GeSi7 in P-43m, No. 215 / r2SCAN / lattice constant a 5.465 Å / density 2.739 g/cm³ / mean distance to the nearest neighbour 2.362 Å
OSn in Pmn2_1, No. 31 / PBE+D3(BJ) / lattice constant a 3.351 Å / lattice constant b 5.722 Å / lattice constant c 3.867 Å / density 6.034 g/cm³ / mean distance to the nearest neighbour 2.153 Å / shortest distance from O to its first shell of neighbours 2.153 Å [measured: OSn (cubic or tetragonal): density 6.446 g/cm³]
Au2CuSn3 in P6_3/mmc, No. 194, -2.25% biaxial strain in the (0001) plane / r2SCAN / lattice constant a 4.193 Å / lattice constant c 16.46 Å / density 10.78 g/cm³ / mean distance to the nearest neighbour 2.700 Å / shortest distance from Cu to its first shell of neighbours 2.655 Å / longest distance from Cu to its first shell of neighbours 2.704 Å
In3GaP4 in P3m1, +1% uniaxial strain along [1-100] / r2SCAN / lattice constant a 4.113 Å / lattice constant c 26.91 Å / density 4.563 g/cm³ / mean distance to the nearest neighbour 2.488 Å / shortest distance from P to its first shell of neighbours 2.371 Å / longest distance from P to its first shell of neighbours 2.567 Å